Simulation summary

CsHgPuTe3 (P21/m) was studied in r²SCAN+rVV10, where its field gradient Vzz (Cs) equals -2.78 ×10²¹ V/m², its field gradient's asymmetry (Cs) equals 0.57, its quadrupole coupling size (Cs) equals 0.230 MHz and its highest NQR line (Cs) equals 0.048 MHz.
Within DFT-r2SCAN, Mg$_3$In$_4$Sn (C2/m) is found to have an interband ε2 (3 eV) of 7.7 and an interband ε2 (5 eV) of 1.8.